We ran r2SCAN on crystalline Mo<sub>3</sub>Ag on top of a-HfSiO<sub>4</sub>, with 2 interfacial O atoms per nm² (remark: a learned potential made the glass; this method failed its lab check) and found that its effective gate work function φ<sub>m</sub>,eff is 4.471 eV.
We ran r2SCAN on Mo3Si on Si(110), with segregated Bi and found that its interface energy E<sub>int</sub> is 1.44 J/m^2.
When the InAlAs<sub>2</sub>(001)/Tm interface is calculated with r²SCAN with HSE06 band edges (remark: this method failed a lab check: a barrier's change between two contacts on one III–V crystal; this method failed a lab check: a barrier's change between two nitrides or other such compounds on Si or Ge; 4f levels left out), the φ<sub>Bn</sub> is 0.54 eV and the φ<sub>Bp</sub> is 0.82 eV.
We ran r²SCAN+rVV10 with HSE06 band edges on Pr<sub>2</sub>O<sub>2</sub>Te(102) (I4/mmm)/BaTiO<sub>3</sub>(100) (Amm2) (remark: 4f levels left out) and found that its VBO (Pr<sub>2</sub>O<sub>2</sub>Te − BaTiO<sub>3</sub>) is 2.66 eV and its CBO (Pr<sub>2</sub>O<sub>2</sub>Te − BaTiO<sub>3</sub>) is 1.39 eV.
When the N-terminated diamond(100)/NiGe interface is calculated with r²SCAN with HSE06 band edges (remark: this method failed its lab check), the φ<sub>Bn</sub> is 2.90 eV and the φ<sub>Bp</sub> is 2.40 eV.
When the Bi(0001)/Ta<sub>3</sub>N<sub>5</sub>(011) interface is calculated with r²SCAN+rVV10 with HSE06 band edges, the φ<sub>Bn</sub> is -0.04 eV.
When the GaN–a-Hf<sub>0.8</sub>Sr<sub>0.2</sub>O<sub>1.1</sub>N<sub>0.47</sub> interface is calculated with r2SCAN (remark: a learned potential made the glass), the insulator mass density ρ is 8.216 g/cm^3 and the electronic dielectric constant of the gate insulator is 4.522.
When the GaN–a-Lu<sub>0.8</sub>B<sub>0.2</sub>O<sub>1.5</sub> interface is calculated with dielectric-dependent PBE0 (remark: a learned potential made the glass), the computed band gap of the dielectric is 6.155 eV.